Simulation summary

| formula | space group | case | observed | functional | remark | result |
|---|---|---|---|---|---|---|
| BaB₂VO₆ | R-3 | point defect Hg_B, sublattice concentration 1/8 | - | WC | doubtful: it includes the strain energy of another functional's geometry | energy of substitution 6.1 eV |
| rubidium hexachlorotellurate(IV) | I4/m | - | Rb2TeCl6 (Fm-3m): formation enthalpy -1.425 eV/atom (single crystal, 298 K) | PET-MAD-S 1.6+D3(BJ) (machine-learned potential) | - | ΔEf -1.6 eV atom⁻¹ |
| Sc4AlAs3Se3 | Pmm2 | - | - | r2SCAN | - | G_VRH 9.05 GPa; E_VRH 25.00 GPa; mixing enthalpy with respect to Pmm2 Al₅As₃Se₃ and Pmm2 Sc₅As₃Se₃ 5.281 meV atom⁻¹; Voigt-Reuss-Hill Poisson ratio ν_VRH 0.380; polycrystalline P-wave velocity 3.644 km/s; polycrystalline shear wave velocity 1.601 km/s |
| Hf3PtS4Te4 | P2/m | sheet, 2 layers | - | HSE06+D3(BJ) | - | electron work function 4.9 eV |
| Ir₂Co₈NiPt | C2 | - | - | MACE-MPA-0 (machine-learned potential) | - | polycrystalline shear wave velocity 2.992 km/s; θD from the mean sound velocity 431.5 K |
| FeSb₂O₆ | - | slab model of the (100) surface, around 9 angstroms thick, outermost oxygen swapped out for sulfur | - | HISS | doubtful: the run may have ended in a false, metastable or unconverged electronic or spin state | computed energy band gap 0.4 eV |
| Ti₅AuIn₄ | P4/mmm | neutral point defect Hᵢ, 40-atom cell, chemical potentials of the pure elements | - | r2SCAN | - | energy of formation 0.1 eV |
| Fe₂Pd₈Al | C2/m | - | - | EAM (force field) | - | V/N 14 Å3/atom |
| IrPd3Al4 | R3 | neutral Al vacancy (next to 6 Al, 1 Ir and 6 Pd), 32-atom cell, from the pure elements | - | BEEF-vdW | doubtful: it includes the strain energy of another functional's geometry | energy of formation 2.3 eV |
| Si₅Ge₄Sn | C2 | neutral point defect v_Sn, 40-atom cell, chemical potentials of the pure elements | - | MS-PBEl | doubtful: it includes the strain energy of another functional's geometry | energy of formation 3.6 eV |
| Ba₂Zn₇In | C222 | - | - | r2SCAN | - | cell length a 6.400 Å; unit cell dimension b 6.404 Å; lattice constant c 11.11 Å |
| WMn₄Al | F-43m | - | - | PBEsol | - | N(E) within ~0.4 eV of EF 1.260 states/eV per atom; degree of spin polarisation around EF 5.17 %; largest local spin magnetic moment μ_spin 0.271 μ_B |
| ε-iron monosilicide | P2₁3 | point defect Mo_Si, sublattice concentration 1/16 | - | LDA | doubtful: it includes the strain energy of another functional's geometry | energy of substitution 2.5 eV |
| YRu2GeSi | - | (100) film, about 8 Å thick | - | r2SCAN | - | N(E) within ~0.2 eV of EF 0.707 states/eV per atom |
| YSc₅SiSe₃S₂ | Cm | - | - | LDA | doubtful: it includes the strain energy of another functional's geometry | ΔEf -1.8 eV atom⁻¹ |
| Ca2AgInSe4 | I-42m | - | - | HSE06 | - | ΔEf -1.2 eV atom⁻¹ |
| Ir3Zn7 | C2/m | - | - | PBEsol | - | ΔEf -0.2 eV atom⁻¹ |
| Hf₂SnS₅Se | - | neutral point defect Se_S (site 2 of 5) in a sheet, periodic cell with 27 atoms | - | MS-B86bl | doubtful | ionization potential (IP) 6.3 eV |
| BiAs₂S₄ | P1 | point defect Te_Bi (site 1 of 2), sublattice concentration 1/4 | - | PBEsol | doubtful | computed widest band gap in the vicinity of the Fermi level 0.469 eV |
| Ge₂As₂Te₅ | P-3m1 | point defect Pb_Te (next to 3 As), dopant: Pb, 20% | - | HSE06 | - | computed E_gap (HOMO-LUMO) 0.000 eV |
| PtNiCu₂Al₆ | P3m1 | neutral point defect v_Cu (next to 8 Al and 3 Pt), 30-atom cell, chemical potentials of the pure elements | - | LDA | doubtful: it includes the strain energy of another functional's geometry | energy of formation 0.8 eV |
| Y₃ZnGa₂ | P-3m1 | neutral point defect Y_Zn, periodic cell with 36 atoms | - | HSE12s | - | N(E) within ~0.4 eV of EF 0.580 states/eV per atom |
| Cd₂HgTe₃ | Cmc2₁ | - | - | r2SCAN | - | computed energy band gap 0.6 eV |
| Pd₄Cu₃As | I4/mmm | neutral point defect Pd_Cu (next to 1 As, 5 Cu and 8 Pd), 32-atom cell, chemical potentials of the pure elements | - | r²SCAN+D3(BJ)-ATM | - | energy of formation 0.1 eV |